## Zr2Ir6B in Fm-3m
r2SCAN meta-GGA results
E_f: -0.9 eV atom⁻¹

## MgGa in I41/a, species: N2, one step: N2
DFT (PBEsol) results
exothermicity of the N2 uptake reaction: 3.38 eV per molecule
first-step gravimetric N2 capacity: 5.0 %

## Tc2FeSi in Fm-3m
r2SCAN meta-GGA results
E_f: -0.3 eV atom⁻¹

## FeB-type thorium monosilicide
r2SCAN meta-GGA results
compression modulus: 98 GPa

## Fe5B6 in Cmmm
r²SCAN with spin-orbit coupling in second variation results
μ_orb of the most magnetic atom (r2SCAN): 0.018 μB

## La4Ir6O19 in I23
r2SCAN meta-GGA results
stabilization energy of the lowest collinear or noncollinear state relative to the ferromagnet: 8 meV per magnetic atom

## ScZr3N4 in Pm-3m
r2SCAN meta-GGA results
average volume per atom: 12 A^3/atom

## SrNiH6 in R-3m
r2SCAN meta-GGA results
compression modulus: 41 GPa

## SbSeBr in Pnma
r²SCAN+rVV10 results
E_f: -0.5 eV atom⁻¹

## Fe7Ni5 in Cmmm, (061)-oriented surface
r2SCAN meta-GGA results
workfunction: 4.8 eV

## SrZrSe3 in Pnma
HSE06+D3 results
calculated bandgap energy: 0.6 eV

## ZnGaPS in R3m
r2SCAN meta-GGA results
average volume per atom: 20 A^3/atom